DFT results

formula  space group  system  method  remark  result
m-hafnium dioxide  -  substitutional La impurity at the Hf site, net spin 2 μB at charge +1 and 1 μB at charge 0  HSE06 hybrid DFT  the same atoms are lower as another defect; the host also self-traps holes; from an extrapolated curve; such barriers missed their lab check, and real ones can be far lower  classical capture barrier from the configuration-coordinate curves (hole capture at charge 0) 0.14 eV; Marcus capture barrier (hole capture at charge 0) 0.17 eV
GaN (gallium(III) nitride)  -  substitutional Pt impurity at the Ga site, net spin 3 μB at charge 0 and 2 μB at charge -1  r2SCAN meta-GGA  the carrier changes its orbital on the way; from an extrapolated curve; such barriers missed their lab check, and real ones can be far lower  classical capture barrier from the configuration-coordinate curves (electron capture at charge 0) 0.01 eV
4H-SiC  P63mc  vacancy of Si, on the hexagonal site of Si, net spin 2 μB at charge 0 and 3 μB at charge -1, in a metastable form at charge 0  HISS  may be a broken-symmetry spin state; such barriers missed their lab check, and real ones can be far lower  classical capture barrier from the configuration-coordinate curves (hole capture at charge -1) 2.11 eV; Marcus capture barrier (hole capture at charge -1) 2.08 eV
β-silicon nitride  -  N-site vacancy, on the N site with 3 Si neighbours at a mean 1.73 Å, net spin 0 μB at charge +1 and 1 μB at charge 0  r2SCAN meta-GGA  the carrier changes its orbital on the way; from an extrapolated curve; such barriers missed their lab check, and real ones can be far lower  classical capture barrier from the configuration-coordinate curves (electron capture at charge +1) 0.61 eV